DFT results

Q: What does HSE06 hybrid DFT give for the $\mathrm{Mo_{In}}$ defect in YInO$_3$ (P6$_3$cm) (1 in 6) (remark: doubtful: the result may have an error that comes from the set-up or the analysis)?
A: The largest spin moment on one atom is 0.562 μB.

Q: What does r2SCAN meta-GGA give for the $\mathrm{W_{Pt}}$ defect in PtCoO$_2$ delafossite (1 in 7) (remark: doubtful: differences from other cells or methods may come from unequal k-meshes, smearings or other settings)?
A: The largest spin moment on one atom is 0.718 μB.